Computed values

Task: estimate the PET-OMat-S (machine-learned potential) result for tetragonal N1 Sc2 Sn2 Y2 [I4/mmm].
Answer: GH 47.89 GPa, E_VRH 118.9 GPa, elastic tensor component C11 148.0 GPa, elastic tensor component C12 45.09 GPa, elastic tensor component C13 40.64 GPa and elastic tensor component C33 141.9 GPa

Q: What does PET-OMat-S (machine-learned potential) give for orthorhombic Pd1 Ti1 Zr1 [Cmcm]?
A: The GH is 39.98 GPa, the E_VRH is 108.2 GPa, the highest Γ-point phonon frequency of the simulation cell is 254.4 cm⁻¹, the energy relative to the composition-weighted average of Zr₂Pd and Ti₂Pd in their I4/mmm forms is 29.69 meV per atom, the Poisson's ratio from the Hill-averaged bulk and shear moduli is 0.352 and the longitudinal wave velocity of the polycrystalline aggregate is 4.857 km s⁻¹.

Task: estimate the PET-OMat-S (machine-learned potential) result for hexagonal Al1 Ca1 Cu1 [P6̄m2] (remark: doubtful: it relaxed to a cell whose proportions differ from the given one's by over 8%).
Answer: GH 23.32 GPa, E_VRH 60.47 GPa, ΔE relative to P6̄2m 49.51 meV per atom, Poisson's ratio from the Hill-averaged bulk and shear moduli 0.296, longitudinal wave velocity of the polycrystalline aggregate 4.847 km s⁻¹ and shear sound speed (polycrystalline) 2.608 km s⁻¹

Q: What does PET-OMat-S (machine-learned potential) give for monoclinic ordered Mg₀.₅Hg₀.₅SnTe₂ [P2/m]?
A: The GH is 14.60 GPa, the E_VRH is 39.14 GPa, the Poisson's ratio from the Hill-averaged bulk and shear moduli is 0.341, the longitudinal wave velocity of the polycrystalline aggregate is 3.019 km s⁻¹, the shear sound speed (polycrystalline) is 1.483 km s⁻¹ and the elastic-constant Debye temperature TD is 158.8 K.

Task: estimate the DFT-PBEsol result for LiScAuIn [F-43m].
Answer: GH 53.28 GPa, E_VRH 134.2 GPa, elastic tensor component C11 128.2 GPa, elastic tensor component C12 75.61 GPa and elastic tensor component C44 85.17 GPa

Q: What does MACE-MPA-0 (machine-learned potential) give for tetragonal Ba5 O1 Sb2 Te1 [P4/mmm]?
A: The GH is 17.81 GPa, the E_VRH is 45.07 GPa, the elastic tensor component C11 is 60.06 GPa, the elastic tensor component C12 is 18.22 GPa, the elastic tensor component C13 is 16.91 GPa and the elastic tensor component C33 is 63.76 GPa.

Q: What does PET-OMat-S (machine-learned potential) give for trigonal Ge2 Pt3 Si1 Ti3 [P3m1]?
A: The GH is 59.51 GPa, the E_VRH is 158.7 GPa, the elastic tensor component C11 is 251.2 GPa, the elastic tensor component C12 is 120.1 GPa, the elastic tensor component C13 is 105.9 GPa and the elastic tensor component C33 is 264.5 GPa.

Q: What does PET-OMat-S+D3(BJ) (machine-learned potential) give for trigonal ordered Cd₀.₁₂₅Hg₀.₃₇₅Zn₀.₅Se [P3m1]?
A: The GH is 18.81 GPa, the E_VRH is 50.53 GPa, the elastic tensor component C11 is 76.57 GPa, the elastic tensor component C12 is 42.24 GPa, the elastic tensor component C13 is 37.18 GPa and the elastic tensor component C33 is 98.44 GPa.